Formula  Space group  Case  Method  Remark  Result
NaCd2Ta2N5  Cmc21  (100) surface  r2SCAN  -  ionization potential (IP) 5.08 eV
Nb14C6NTe7Se7  P3, trigonal  -  r2SCAN+rVV10  -  enthalpy of formation -0.78 eV atom⁻¹
ordered GeTe0.5Se0.5  P2_1/m, monoclinic  -  optB86b-vdW  -  enthalpy of formation -0.15 eV atom⁻¹
OsSb2Se  P2_1/c, monoclinic  elements: metals  PBEsol  -  lowest E_f (antisite pair) 4.43 eV
PbBi30TcSe40S8  P1  -  r2SCAN+rVV10  -  theoretical density 7.07 g/cm3; energy relative to the most stable decomposition products 111 meV/atom; atomisation energy per atom 3.08 eV atom⁻¹
CuPt-ordered InAs0.5P0.5  -  -  HSE06  -  computed band gap Eg 0.76 eV
Hg3(BF4)AsTe  P3m1  -  r2SCAN+rVV10  -  enthalpy of formation -1.63 eV atom⁻¹
Bi2ZrO4Se  P4/mmm, tetragonal  -  r2SCAN  -  shear elastic modulus 53 GPa; E-modulus 139 GPa
Ti15S28  P321  -  r2SCAN+rVV10  -  barrier height for layer gliding 0.07 meV/Å²; energy barrier for interlayer sliding at the more resistant gap if two exist 0.07 meV/Å²
monoclinic BIT  -  F in an interstitial position (F_{i})  the study of a defect (r2SCAN, against HSE06's band edges)  -  E_f(defect) at EF = (EV + EC)/2 for the most favorable chemical potentials 1.30 eV; interstitial incorporation energy of fluorine from its elemental phase, with the Fermi level at the centre of the band gap -1.71 eV
Na-Pt-Ag-Sn compound Na3PtAg2Sn3  Pnma, orthorhombic  (101) surface plane  RPBE  relaxed again to a volume 8% larger than its try's  ΔE_H (RPBE) -0.16 eV; DFT-RPBE CH3 adsorption energy 0.81 eV; energy of adsorption of H minus that of CH3 using the Hammer–Hansen–Nørskov revised PBE (RPBE) functional -0.97 eV
CoSc9Ga2Ta3Nb9O48  P1, triclinic  -  r2SCAN  -  theoretical density 5.57 g/cm3; energy relative to the most stable decomposition products 15 meV/atom
Fe7Cu6Si3  P4/mmm  -  r2SCAN  -  cell volume per atom 11.4 Å3/atom
TlYZnS3 (thallium yttrium zinc sulfide)  Cmcm, orthorhombic  (010) surface plane  HSE06, with the vacuum from r2SCAN+rVV10  -  HSE06 ionization potential of the most stable surface 4.99 eV
La6GaTe5 (lanthanum gallium telluride)  P-3m1, trigonal  (01-12) surface plane  r2SCAN  on the second side of (01−12), next to La  EFS(H2 dissociation, adjacent fragments, r²SCAN) -1.89 eV
Mg4VS5 (magnesium vanadium sulfide)  I4/m, tetragonal  -  r2SCAN+rVV10  -  magnetization M 0.00 μB per atom